Calculations on tetragonal Au<sub>3</sub>Zn<sub>2</sub> (I4/mmm, no. 139) with LDA (remark: doubtful: it includes the strain energy of another functional's geometry) yield a ΔE<sub>f</sub> of -0.17 eV atom⁻¹. With r²SCAN, we obtain for tetragonal ScTiPd<sub>2</sub> (P4/mmm, no. 123) a ΔE<sub>f</sub> of -0.69 eV atom⁻¹.